Calculated properties

[r2SCAN's bands fitted to HSE06's (with spin-orbit coupling)] orthorhombic TlCu2TaTe4 (space group Ama2), temperature: 600, bands: hse06, doping: 21: band gap of the bands used, in HSE06 with spin-orbit coupling, negative for an overlap = 1.20 eV